## Mg2Al3InTe8 (space group Pm, no. 6)
sX-LDA results
remark: doubtful: it includes the strain energy of another functional's geometry
energy of mixing from MgAl2Te4 and MgIn2Te4 in the Ama2 structure: 4.388 meV/atom